Calculations on the gas-phase reaction Si(NMe2)3(OiPr) → Si(NMe2)3 + OiPr with PBE0-D3(BJ) yield an interatomic distance from silicon to the oxygen atom of the leaving ligand in the reactant of 1.646 Å, a total Wiberg-Mayer bond order to the leaving ligand of 0.74, a relaxed force constant of the breaking bond of 441 N/m, a QTAIM charge of the leaving ligand in the reactant of -0.83 e and a ΔE_elec for dissociation into unrelaxed fragments of 509 kJ mol⁻¹. Calculations on the gas-phase reaction SiCl(OH)3 → SiCl(OH)2 + OH with PBE0-D3(BJ) yield an interatomic distance from silicon to the oxygen atom of the leaving ligand in the reactant of 1.620 Å, a total Wiberg-Mayer bond order to the leaving ligand of 0.80, a relaxed force constant of the breaking bond of 518 N/m, a QTAIM charge of the leaving ligand in the reactant of -0.81 e and a ΔE_elec for dissociation into unrelaxed fragments of 556 kJ mol⁻¹. Calculations on the gas-phase reaction Si(OMe)3(OEt) → Si(OMe)2(OEt) + OMe with PBE0-D3(BJ) yield an interatomic distance from silicon to the oxygen atom of the leaving ligand in the reactant of 1.626 Å, a total Wiberg-Mayer bond order to the leaving ligand of 0.76, a relaxed force constant of the breaking bond of 492 N/m, a QTAIM charge of the leaving ligand in the reactant of -0.82 e and a ΔE_elec for dissociation into unrelaxed fragments of 516 kJ mol⁻¹. Calculations on the gas-phase reaction Si(OMe)3(OSiH3) → Si(OMe)3 + OSiH3 with PBE0-D3(BJ) yield an interatomic distance from silicon to the oxygen atom of the leaving ligand in the reactant of 1.622 Å, a total Wiberg-Mayer bond order to the leaving ligand of 0.76, a relaxed force constant of the breaking bond of 496 N/m, a QTAIM charge of the leaving ligand in the reactant of -0.83 e and a ΔE_elec for dissociation into unrelaxed fragments of 588 kJ mol⁻¹. Calculations on the gas-phase reaction SiF3(OCH2CF3) → SiF3 + OCH2CF3 with PBE0-D3(BJ) yield an interatomic distance from silicon to the oxygen atom of the leaving ligand in the reactant of 1.606 Å, a total Wiberg-Mayer bond order to the leaving ligand of 0.80, a relaxed force constant of the breaking bond of 532 N/m, a QTAIM charge of the leaving ligand in the reactant of -0.81 e and a ΔE_elec for dissociation into unrelaxed fragments of 514 kJ mol⁻¹.